First-principles data

Formula  Space group  Functional  Result
Ga3Hf2Nb3Ti3Zr  Cmm2  rVV10  density of states within about 0.4 eV of the Fermi energy 1.072 states/eV per atom
Ti3C2Si  P63/mmc  DFT-r2SCAN  density of states within about 0.4 eV of the Fermi energy 0.300 states/eV per atom
Au2BaCdZn  F222  DFT-PBEsol  density of states within about 0.4 eV of the Fermi energy 0.447 states/eV per atom; highest phonon frequency at q = 0 for the cell used in the calculation 146.9 cm⁻¹
C6V5Zr  P4/mmm  HSE12  density of states within about 0.4 eV of the Fermi energy 0.380 states/eV per atom